Calculated properties

Q: What does r²SCAN+rVV10 give for a Cl atom (bonded to 3 Mo of the surface; one of 3 alike) of the adsorbed product of the step MoCl3* → MoCl2* + Cl* (earlier: MoCl5 dissociates at its bond to Cl, then the fragment gives Cl to the face) on bare Mo(110) surface (coverage = 0.89/nm2) (remark: the product may have lower forms)?
A: The shortest Cl–Mo_surf bond distance is 2.50 Å, the longest Cl–Mo bond length to the surface is 2.58 Å and the vertical distance above the highest heavy atom of the adsorbate-free surface is 1.9 Å.